Calculated properties

Task: estimate the r2SCAN+rVV10 result for CsErSe₂ (R3̄m).
Answer: formation energy -2.03 eV per atom

Task: estimate the r2SCAN+U result for Li₂NiRh₂O₆ (C2/m).
Answer: formation energy -1.36 eV per atom

Q: What does r2SCAN+rVV10 give for RbPrIn₂Br₆ (R3)?
A: The formation energy is -1.51 eV per atom.

Task: estimate the r²SCAN result for La₃Ir₂Zn₉ (Immm).
Answer: formation energy -0.42 eV per atom

Q: What does r²SCAN give for ZrPd₂Au₆ (C2/m)?
A: The formation energy is -0.34 eV per atom.

Q: What does r2SCAN+U give for MnTa₂(P₂O₇)₃ (P2₁/c)?
A: The formation energy is -2.64 eV per atom.

Q: What does r²SCAN give for Mg₁₄ZnAl (P4/mmm)?
A: The formation energy is 0.01 eV per atom.

Task: estimate the r²SCAN result for V₄MoMn (P3̄m1).
Answer: formation energy -0.10 eV per atom

Task: estimate the r²SCAN result for La₆NiSn₂ (P6̄2m).
Answer: formation energy -0.55 eV per atom

Q: What does r²SCAN give for Y₂Pd₉In (P4/mmm)?
A: The formation energy is -0.75 eV per atom.

Task: estimate the r²SCAN result for YPt₇ (Fm3̄m).
Answer: formation energy -0.50 eV per atom

Q: What does r²SCAN give for Pd2PtCu2 (Cmmm)?
A: The formation energy is -0.04 eV per atom.

Task: estimate the r²SCAN result for Rb2LiCu3F12 (R-3m).
Answer: formation energy -2.20 eV per atom

Task: estimate the r²SCAN result for Tb₂O₂Te (I4/mmm).
Answer: formation energy -3.29 eV per atom

Q: What does r²SCAN give for Hf₃NbB₄ (Amm2)?
A: The formation energy is -0.79 eV per atom.

Task: estimate the r2SCAN+U result for NiTi₃Sn₂(PO₄)₆ (R3).
Answer: formation energy -2.56 eV per atom